Calculated properties

crystal & symmetry & system & theory & remark & result \\
\hline
HF adsorbate on a bare m-ZrO$_{2}$($\bar{1}$11) slab & - & adsorbed as the whole molecule, 0.75 per square nanometre & rev-vdW-DF2//r2SCAN+rVV10 & not checked against measurements; at best metastable, as a reacted form is lower in r2SCAN+rVV10 & adsorption energy E$_{ads}$ (negative = exothermic) -0.31 eV \\
amorphous InGaZnO_x (In/Ga/Zn molar ratio 1/1/2) & - & O atom (bonded to 1 In and 3 Zn; 3.66 Å from the defect) at an O vacancy holding two H (charge +2; as one H on metal and a hydroxyl; the missing O was bonded to 3 In and 1 Zn; nearest metals Zn at 1.9 Å, In at 2.0 Å, In at 2.3 Å, In at 2.9 Å and Zn at 3.7 Å) & HSE06 on r2SCAN geometries & such values missed their lab check; a learned potential made the glass & ¹⁷O quadrupolar coupling constant C_Q 1.94 MHz \\
hydrogen interstitial defect in amorphous In-Ga-Zn oxide of metal composition In:Ga:Zn = 3:2:1 & - & avg. over sites & HSE06 + transition-state theory with r2SCAN prefactors & a learned potential made the glass; not checked against measurements; in r2SCAN it would probably ionise first at some sites & lg(k/s⁻¹) for the lowest-barrier H jump from metal to metal at 100 °C in charge state -1 3.0; lg(k/s⁻¹) for the lowest-barrier H jump from metal to metal at 250 °C in charge state -1 5.8; lg(k/s⁻¹) for the lowest-barrier H jump from metal to metal at 400 °C in charge state -1 7.4 \\
free pair of neutral bromine and iodine atoms & - & lowest potential curve found, separated-atom asymptote set to zero & scalar-relativistic CCSD(T) & not checked against measurements & E$_{int}$ at R = 2.2 Å -1.268 eV; E$_{int}$ at R = 2.4 Å -1.985 eV \\
gas-phase dissociative electron attachment e⁻ + AlEt2Cl → AlEtCl + C2H5⁻ & - & - & PBE0-D3(BJ)//ωB97X-D3(BJ) & not checked against measurements & minimum energy thermochemically required for the reaction at 0 K 3.48 eV \\
C & Fd$\bar{3}$m & substitutional phosphorus atom (P$_{\mathrm{C}}$) & r²SCAN & - & minimum P–C interatomic distance in charge state +1 1.68 Å; P off-site displacement, q = +1 0.00 Å \\
Co & P6$_{3}$/mmc & randomly distributed substitutional P on Co sites, 12.0 for every 100 sites of the host lattice, starting from ferromagnetic order & PBEsol & - & shortest P–P distance 2.35 Å; minimum interatomic distance r$_{min}$ for P-Co pairs 2.12 Å; shortest Co–Co distance 2.31 Å \\
one Sb atom on a freestanding ML h-BN membrane with a double-vacancy (DV) defect & - & - & RPBE on r2SCAN+rVV10 geometries & not checked against measurements; leaving the opening costs more & through-sheet diffusion barrier from where the atom lands 1.54 eV \\
NH$_{4}$⁺-assisted cleavage by F⁻ of the Ge–Si bond in a GeH$_{2}$(SiH$_{3}$)-SiH$_{3}$ cluster representing SiGe in water & - & 3 extra explicit H2O, [preassociated etchant] = 1 M, direct route, no adduct & PBE0-D3(BJ)/SMD//B3LYP-D4 & this method missed its lab check; the change with temperature is unreliable; ωB97M-V's barriers for Ge and SiGe are far above those from measured etch rates & per-bond log10 TST rate (rate in s⁻¹) for 1 M preassociated etchant at T = 80 °C -14.4 \\
S in place of one Ni atom 3.4 Å below the ferromagnetic Ni(100) surface & - & - & RPBE on rescaled rev-vdW-DF2 geometries & the same calculation in rev-vdW-DF2 missed its lab check on pure metals & substitution energy E$_{sub}$ with μ_S = E(H$_{2}$S) − E(H$_{2}$) in the gas phase and μ_Ni from FM bulk Ni 0.92 eV; energy of segregation from the corresponding site 5.2 Å deep to this site (negative if favorable) 0.02 eV \\
SiBr$_{2}$I⁺ + Br + 2e⁻ channel in electron ionization of gaseous SiBr$_{3}$I & - & - & B2GP-PLYP-D3(BJ)//ωB97X-D3(BJ) & not checked against measurements & minimum energy thermochemically required for the reaction at 0 K 11.07 eV \\
zinc-blende GaAs & F$\bar{4}$3m & interstitial nitrogen (N$_{\mathrm{i}}$), charge 0, spin 1/2, about C2v symmetry, nucleus: Ga with 4 As at 2.41 to 2.44 Å, 2.41 Å from the atom with the most spin, mean of 2 alike & r2SCAN on HSE06 geometries & the isotropic part lacks core polarization; in a test radical the isotropic part was over 25% off the all-electron value & isotropic hyperfine parameter a(⁶⁹Ga) -32.6 MHz; ⁶⁹Ga anisotropic hyperfine parameter b (A∥ = a + 2b) -2.92 MHz \\
(Y_Hf, V_O) defect pair at the 180° domain wall parallel to (100) in the polar orthorhombic Pca2₁ phase of Hf$_{0.5}$Zr$_{0.5}$O$_{2}$ & - & tetragonal pattern flipped across the wall, polar layers lined up, alternating cation planes stacked along c, complex in the +1 charge state occupying (0, 0, 0) and (0.25, -0.25, -0.25) of the nonpolar parent structure, 3-coordinated oxygen site, one complex every 51 Å² of wall & r2SCAN+rVV10 & the defect changes its form as the wall passes & shortest bond length of Y at its most favorable position at the domain wall 2.13 Å; Bader charge on Y at the lowest-energy domain-wall site 2.23 e; distance from Y to its nearest bonded neighbour in the preferred domain 2.11 Å; Q$_{B}$(Y), lower-energy domain 2.23 e \\
amorphous InGaZnO4 & - & O atom (bonded to 3 In; 2.87 Å from the defect) at an O vacancy holding two H (charge 0; as two H on metals; the missing O was bonded to 2 In and 1 Ga; nearest metals In at 2.0 Å, Ga at 2.0 Å, In at 2.9 Å, Ga at 3.6 Å and Ga at 3.9 Å) & r²SCAN & not checked against measurements; a learned potential made the glass; includes a lasting rearrangement of the glass; with the core hole its sign may differ & initial-state O 1s core-level binding energy shift relative to the O average in the defect-free film -0.28 eV; O 1s binding energy shift in the initial-state approximation, relative to the same atom without the defect 0.24 eV \\
AlN(10-10), with one NH2 on each top Al and one H on each top N, after replacing 2.2 NH2 per nm² by F & - & reaction NH2(surface) + HF(g) → F(surface) + NH3(g), lateral cell area of 0.93 nm² & rev-vdW-DF2//r2SCAN+rVV10 & not checked against measurements & coverage-averaged reaction energy, 0 → this coverage -1.38 eV; incremental reaction energy, averaged from 1.1 per nm² up to this coverage -1.40 eV \\
the gas-phase reaction cyclo[CH(SiI3)CHCHCHCH] → cyclo[CHCHCHCHCHI] + SiI2 & - & - & optB88-vdW//PBE0-D3(BJ) & the same calculation in ωB97M-V missed its lab check on main-group barriers; the saddle lies below the separated products & one-step enthalpy of activation, 298 K 215.0 kJ/mol \\